Simulation summary

| compound | space group | case | theory | result |
|---|---|---|---|---|
| PdNiSn4 | P21/c | (010)-oriented surface, 3.5 Å slab | HSE06 hybrid DFT | DOS near EF (about ±0.2 eV) 0.567 states/eV per atom |
| PdCu4 | C2/m | - | DFT-LDA | DOS near EF (about ±0.2 eV) 0.321 states/eV per atom |
| TaNb4 | I4/m | - | DFT (PBEsol) | DOS near EF (about ±0.2 eV) 1.438 states/eV per atom; G_VRH 40.12 GPa; Young's modulus (Voigt–Reuss–Hill average) 112.3 GPa; stiffness matrix element C11 250.6 GPa; stiffness matrix element C12 166.5 GPa; stiffness matrix element C13 144.8 GPa |
| SrSc4Zn5 | - | (110) film, about 7 Å thick (on the ordered crystal's own axes), with Na for the outermost Sr | DFT (PBEsol) | DOS near EF (about ±0.2 eV) 1.004 states/eV per atom |